HfZrTiGeO₈ (space group P222)
functional: MACE-MPA-0 (machine-learned potential)
remark: doubtful: the cell and its end members may not have kept one structure
formation energy referenced to the P422 phases of HfZrTi₂O₈ and HfZrGe₂O₈: -3.850 meV/atom